DFT results

gamma-MoC (P-6m2) by MS2 → DOS within ~0.2 eV of EF 0.201 states/eV per atom, Fermi-surface average of vF 5.621 10⁵ m/s
ZnHgSeTe (Pmn2_1, no. 31), +1% strain applied along the [100] axis by GGA-PBEsol → DOS within ~0.2 eV of EF 0.020 states/eV per atom, energy difference ΔE with respect to the unstrained lattice 0.388 meV atom⁻¹, uniaxial normal stress (compression negative) 0.482 GPa
Ir7Cu (Fm-3m, no. 225), -2% isotropic strain within the (001) plane by optB88-vdW (remark: doubtful: the average over energy may be far from the value at the Fermi level itself, and can even change the other way) → DOS within ~0.2 eV of EF 1.276 states/eV per atom
SnNi4 (R-3m, no. 166), lattice parameters set to Cu4Sn values by HSE (remark: doubtful: the cell isn't fully relaxed) → DOS within ~0.2 eV of EF 0.439 states/eV per atom, spin polarization near the Fermi level -38.50 %, max. atomic spin moment ms 1.105 μB
MgPd3 (I4/mmm, no. 139) by DFT-LDA (remark: doubtful: the average over energy may be far from the value at the Fermi level itself, and can even change the other way) → DOS within ~0.2 eV of EF 0.722 states/eV per atom
IrMo3Ta4 (Pmmm, no. 47), +1.6% isotropic strain within the (001) plane by r²SCAN+SOC → DOS within ~0.2 eV of EF 0.542 states/eV per atom, energy difference ΔE with respect to the unstrained lattice 9.547 meV atom⁻¹, mean in-plane normal stress in the tension-positive convention 5.648 GPa
CuSc3O (Cmcm, no. 63), +2% strain applied along the [100] axis by WC → DOS within ~0.2 eV of EF 0.893 states/eV per atom
AlPt4 (I4/m, no. 87) by GGA-PBEsol → DOS within ~0.2 eV of EF 1.045 states/eV per atom